Calculated properties

Task: estimate the r²SCAN+U result for NiGe(OH)6 (#4) (remark: the magnetic order is undecided).
Answer: total magnetic moment per atom 0.00 μB/atom

Task: estimate the DFT-r2SCAN result for Zr2O3S (#4).
Answer: total magnetic moment per atom 0.00 μB/atom

Q: What does DFT-r2SCAN give for Ni11B8 (#55)?
A: The total magnetic moment per atom is 0.00 μB/atom.

Task: estimate the DFT-r2SCAN result for Mg7Cu8CdP8 (Pm).
Answer: total magnetic moment per atom 0.00 μB/atom

Task: estimate the r²SCAN+rVV10 result for BaRhPdBi2 (#11).
Answer: total magnetic moment per atom 0.00 μB/atom

Task: estimate the r²SCAN+rVV10 result for NaCaSn3GeAs4 (#166).
Answer: total magnetic moment per atom 0.00 μB/atom

Task: estimate the r²SCANh result for Ge6Si6PoS23 (#1).
Answer: total magnetic moment per atom 0.00 μB/atom

Q: What does r²SCAN+rVV10 give for CaGa2Te4 (Cccm)?
A: The total magnetic moment per atom is 0.00 μB/atom.

Q: What does HSE06+D3 give for hafnium oxide (#194)?
A: The total magnetic moment per atom is 0.00 μB/atom.

Task: estimate the DFT-r2SCAN result for YNiGa3Ge (#107).
Answer: total magnetic moment per atom 0.00 μB/atom

Q: What does r²SCAN+rVV10 give for Pb2AcIBrF5 (#5)?
A: The total magnetic moment per atom is 0.00 μB/atom.

Task: estimate the r²SCAN+rVV10 result for Cs4IrSn8Sb (I4mm).
Answer: total magnetic moment per atom 0.00 μB/atom

Task: estimate the r²SCANh result for TiCuZn7Al7P8S8 (#160).
Answer: total magnetic moment per atom 0.00 μB/atom

Task: estimate the r²SCAN+rVV10 result for Ti3B4Bi2 (#71).
Answer: total magnetic moment per atom 0.00 μB/atom

Task: estimate the DFT-r2SCAN result for Hf2MnIr (#123).
Answer: total magnetic moment per atom 0.00 μB/atom

Q: What does DFT-r2SCAN give for Y2ScSiC (Cmcm)?
A: The total magnetic moment per atom is 0.00 μB/atom.